Task: estimate the PBEsol result for Ru7Ga3 (C2/m).
Answer: lowest optical phonon at the zone centre (negative if imaginary) -46.64 cm⁻¹

Task: estimate the EAM (force field) result for Fe4PtPd3 (C2/m).
Answer: lowest optical phonon at the zone centre (negative if imaginary) 78.99 cm⁻¹

Task: estimate the MACE-MPA-0 (machine-learned potential) result for Ag2HgSbTe4 (I-42m).
Answer: lowest optical phonon at the zone centre (negative if imaginary) 27.21 cm⁻¹

Task: estimate the SevenNet-0+D3(BJ) (machine-learned potential) result for Rb2SiSb2 (Ibam).
Answer: lowest optical phonon at the zone centre (negative if imaginary) 35.52 cm⁻¹

Task: estimate the MACE-MPA-0 (machine-learned potential) result for Sc4NbGa3 (I4/mmm).
Answer: lowest optical phonon at the zone centre (negative if imaginary) 80.84 cm⁻¹

Q: What does PBEsol give for NaPb2GaO4 (I-42m)?
A: The lowest optical phonon at the zone centre (negative if imaginary) is 51.13 cm⁻¹.

Q: What does rVV10 give for CS2 (P42/mnm)?
A: The lowest optical phonon at the zone centre (negative if imaginary) is 55.45 cm⁻¹.

Task: estimate the SevenNet-0+D3(BJ) (machine-learned potential) result for HfZr2SiO8 (Immm).
Answer: lowest optical phonon at the zone centre (negative if imaginary) 64.56 cm⁻¹

Q: What does r²SCAN give for Mg2Hg2S3Se (Cmm2)?
A: The lowest optical phonon at the zone centre (negative if imaginary) is 20.18 cm⁻¹.

Task: estimate the PET-MAD-S 1.6 (machine-learned potential) result for LiNbTe2 (P63/mmc).
Answer: lowest optical phonon at the zone centre (negative if imaginary) 36.28 cm⁻¹

Q: What does MACE-MPA-0 (machine-learned potential) give for Ti2RuNiSb2 (I-42d)?
A: The lowest optical phonon at the zone centre (negative if imaginary) is 104.7 cm⁻¹.

Task: estimate the PBEsol result for Ta3MnFe2 (P4/mmm).
Answer: lowest optical phonon at the zone centre (negative if imaginary) 76.46 cm⁻¹